DFT results

## Pb$_{27}$CoSn$_8$Te$_{36}$ [Pm]
r2SCAN+rVV10 results
density: 7.69 g/cm³
energy above competing phases: 22 meV/atom
cohesive energy: 3.28 eV/atom
states at Fermi level: 0.00 per eV per atom

## Cu$_2$CdGeTe$_3$S [Cm]
DFT-r2SCAN results
density: 5.76 g/cm³
energy above competing phases: 36 meV/atom
cohesive energy: 3.09 eV/atom

## brucite Mg(OH)$_2$ [P-3m1]
DFT-r2SCAN results
density: 2.42 g/cm³
cohesive energy: 4.28 eV/atom
lab value: density = 2.4 g/cm³ (brucite, synthetic), cohesive energy = 2007 kJ/mol (standard enthalpy of atomization)

## CuGe$_2$As$_3$ [Cc]
DFT-PBEsol results
density: 5.50 g/cm³
energy above competing phases: 12 meV/atom
states at Fermi level: 0.06 per eV per atom

## NiO [Fm-3m]
r2SCAN+U results
density: 6.78 g/cm³
energy above competing phases: -93 meV/atom
lab value: density = 6.7 g/cm³ (approximate)

## NdMn2Ge2 [I4/mmm]
DFT-r2SCAN results
density: 6.98 g/cm³
energy above competing phases: -121 meV/atom
states at Fermi level: 0.45 per eV per atom

## TmPaTc$_2$ [Fm-3m]
DFT-r2SCAN results
density: 12.73 g/cm³
energy above competing phases: 64 meV/atom
states at Fermi level: 0.67 per eV per atom

## NaCl-type ScBi
DFT-r2SCAN results
density: 7.77 g/cm³
energy above competing phases: 10 meV/atom
cohesive energy: 4.00 eV/atom
states at Fermi level: 0.15 per eV per atom